First-principles data

Nb8Ni3Ru in C2/m, -2% biaxial strain in the (001) plane / r2SCAN (remark: without LO-TO splitting) / highest Γ-point phonon frequency: 266 cm-1
NaCdIrH6 in F-43m, on the lattice of NaMgIrH6 / PBEsol (remark: without LO-TO splitting) / highest Γ-point phonon frequency: 2103 cm-1
hexagonal WC in P-6m2, +2.4% uniaxial strain along [0001] / LDA (remark: without LO-TO splitting) / highest Γ-point phonon frequency: 608 cm-1
HfZr3SeTe7 in Pm, monoclinic / r2SCAN+D3(BJ) (remark: without LO-TO splitting) / highest Γ-point phonon frequency: 226 cm-1
KInO2 in P6_3/mmc, hexagonal / SevenNet-0 (machine-learned potential) (remark: without LO-TO splitting) / highest Γ-point phonon frequency: 466 cm-1
Sr2SiO4 in I4/mmm / PBEsol (remark: without LO-TO splitting) / highest Γ-point phonon frequency: 611 cm-1
TlCu3O2 in P2, at 10 GPa / r2SCAN (remark: without LO-TO splitting) / highest Γ-point phonon frequency: 703 cm-1
CaLiScIn in F-43m, cubic / optB88-vdW (remark: without LO-TO splitting) / highest Γ-point phonon frequency: 271 cm-1
Ba2NbO4 in I4/mmm / PBEsol (remark: without LO-TO splitting) / highest Γ-point phonon frequency: 538 cm-1
Ca2CdTe2S in Immm / BEEF-vdW (remark: without LO-TO splitting) / highest Γ-point phonon frequency: 221 cm-1
YIrH6 in R-3m, rhombohedral / rVV10 (remark: without LO-TO splitting) / highest Γ-point phonon frequency: 2124 cm-1
NbCu3 in P4/mmm, tetragonal / PBEsol (remark: without LO-TO splitting) / highest Γ-point phonon frequency: 253 cm-1
chalcopyrite AgAlSe2, +1% [001] uniaxial strain / HSE06 (remark: without LO-TO splitting) / highest Γ-point phonon frequency: 361 cm-1
C9Si in R3m / PBEsol (remark: without LO-TO splitting) / highest Γ-point phonon frequency: 1281 cm-1
Cu3PS4 in P-43m, cubic, lattice fixed to that of Cu3PSe4 / PBEsol (remark: without LO-TO splitting) / highest Γ-point phonon frequency: 330 cm-1; vs lab value: unstrained Cu3PS4 (Pmn21): highest zone-centre phonon = 539 cm⁻¹ (298 K, A' mode, IR and Raman)
GeIn2S2Te2 in R3m, rhombohedral, lattice fixed to that of SnIn2S2Te2 / r2SCAN+rVV10 (remark: without LO-TO splitting) / highest Γ-point phonon frequency: 232 cm-1
Ni4CuAgAl6 in C2/m, monoclinic, lattice fixed to that of Ti4CuAgAl6 / PBEsol (remark: without LO-TO splitting) / highest Γ-point phonon frequency: 299 cm-1
LiAgAl2Te4 in I-4 / LDA (remark: without LO-TO splitting) / highest Γ-point phonon frequency: 344 cm-1
ScSn3C3N in Pm, monoclinic / SevenNet-0 (machine-learned potential) (remark: without LO-TO splitting) / highest Γ-point phonon frequency: 697 cm-1
Zr4WCr in P4/mmm, tetragonal, lattice fixed to that of Ta4WCr / SevenNet-l3i5 (machine-learned potential) (remark: without LO-TO splitting) / highest Γ-point phonon frequency: 263 cm-1
ordered Sc0.5Al0.5N in R-3m, rhombohedral, at 5 GPa / r2SCAN (remark: without LO-TO splitting) / highest Γ-point phonon frequency: 719 cm-1
thortveitite (Sc2Si2O7) in C2/m, monoclinic / r2SCAN (remark: without LO-TO splitting) / highest Γ-point phonon frequency: 1164 cm-1
TiRhCuGa in F-43m, cubic, biaxially strained by +1.2% in the (111) plane / PBEsol (remark: without LO-TO splitting) / highest Γ-point phonon frequency: 240 cm-1
Ta3Ir in Pm-3n, cubic, lattice fixed to that of Mo3Ir / PET-OMAD-S (machine-learned potential) (remark: without LO-TO splitting) / highest Γ-point phonon frequency: 293 cm-1
SrZn2F6 in C2/m, monoclinic, +2.4% biaxial (001) strain at constant perpendicular cell length / PBEsol (remark: without LO-TO splitting) / highest Γ-point phonon frequency: 440 cm-1
YHf2N3 in P-3m1 / PBEsol (remark: without LO-TO splitting) / highest Γ-point phonon frequency: 534 cm-1
Ag3SF in R3, rhombohedral / r2SCAN (remark: without LO-TO splitting) / highest Γ-point phonon frequency: 291 cm-1
InGa2BSb4 in R3m, rhombohedral / PBEsol (remark: without LO-TO splitting) / highest Γ-point phonon frequency: 536 cm-1
Hf3ZrSn2C2 in P3m1 / PBEsol (remark: without LO-TO splitting) / highest Γ-point phonon frequency: 594 cm-1
AuGeAs2 in C2/m, monoclinic, at 20 GPa / BLYP (remark: without LO-TO splitting) / highest Γ-point phonon frequency: 235 cm-1
Lu2Ni2Ga in Immm, orthorhombic / PBEsol (remark: without LO-TO splitting) / highest Γ-point phonon frequency: 235 cm-1
MgHgSn2P4 in I-4, tetragonal, uniaxially strained by +1.6% along [001], zero transverse strain / PBEsol (remark: without LO-TO splitting) / highest Γ-point phonon frequency: 354 cm-1